Computed values

* model SiOCH: methylated a-SiO2, 2.8 Si-CH3 nm⁻², 1.4 OH nm⁻², (1-ethyl-1,4-cyclohexadiene)(ethylbenzene)ruthenium adsorbed on a full inhibitor layer of bis(dimethylamino)dimethylsilane (bound by SiMe2(NMe2)2 + H* → SiC4H12N* + C2H7N; 0.7 per nm²), A = 1.45 nm², P = 10 Pa: transition-state theory on ωB97M-V//r2SCAN+rVV10 (remark: not checked against measurements; one patch of a glass that a learned potential made; the slab may have a lower form; with estimated vibrations) log10 of the equilibrium fractional coverage by the intact molecule, ignoring reactions (250 °C) -8.1